Simulation summary

## AlCuMoNi (Pmmm, #47), -1% (001) biaxial strain
AM05 results
electronic density of states near the Fermi level (within about 0.2 eV): 1.019 states/eV per atom
mean Fermi velocity ⟨vF⟩: 2.619 10⁵ m/s

## bcc Mo, +0.75% (001) biaxial strain
DFT (PBE) results
electronic density of states near the Fermi level (within about 0.2 eV): 0.628 states/eV per atom
mean Fermi velocity ⟨vF⟩: 7.764 10⁵ m/s
strain energy: 2.854 meV per atom
mean in-plane stress (negative in compression): 3.893 GPa

## O₄SSn (Cmmm, #65)
DFT (PBEsol) results
electronic density of states near the Fermi level (within about 0.2 eV): 0.136 states/eV per atom

## MoN (P6₃mc, #186)
vdW-DF results
electronic density of states near the Fermi level (within about 0.2 eV): 0.796 states/eV per atom
mean Fermi velocity ⟨vF⟩: 3.405 10⁵ m/s

## GePdPt₃Si₃ (Pm, #6), +4.5% (100) biaxial strain
DFT (PBEsol) results
electronic density of states near the Fermi level (within about 0.2 eV): 0.350 states/eV per atom
strain energy: 46.96 meV per atom
mean in-plane stress (negative in compression): 10.11 GPa

## AsTaTe₄ (Cmmm, #65)
DFT-LDA results
electronic density of states near the Fermi level (within about 0.2 eV): 0.416 states/eV per atom

## N₂NbTi (P4/mmm, #123), +0.8% (110) biaxial strain
rSCAN results
electronic density of states near the Fermi level (within about 0.2 eV): 0.482 states/eV per atom

## LiRu2Tl (I4/mmm)
DFT (r2SCAN) results
electronic density of states near the Fermi level (within about 0.2 eV): 0.645 states/eV per atom
mean Fermi velocity ⟨vF⟩: 5.165 10⁵ m/s
spin polarization ratio near the Fermi energy: -19.66 %
maximum local spin moment: 1.599 μB

## AgCu₂Sn (R3m, #160), P = 8 GPa
LAK results
electronic density of states near the Fermi level (within about 0.2 eV): 0.198 states/eV per atom

## delta-H₂Ti (Fm3̄m, #225), -1.5% (110) biaxial strain
DFT (r2SCAN) results
electronic density of states near the Fermi level (within about 0.2 eV): 0.435 states/eV per atom
mean Fermi velocity ⟨vF⟩: 2.097 10⁵ m/s
strain energy: -1.394 meV per atom
mean in-plane stress (negative in compression): 0.046 GPa

## CTi (P3m1, #156)
vdW-DF-cx results
electronic density of states near the Fermi level (within about 0.2 eV): 0.506 states/eV per atom

## RuSi₂ (Fm3̄m, #225)
PBEsol+SOC results
electronic density of states near the Fermi level (within about 0.2 eV): 0.726 states/eV per atom
mean Fermi velocity ⟨vF⟩: 5.682 10⁵ m/s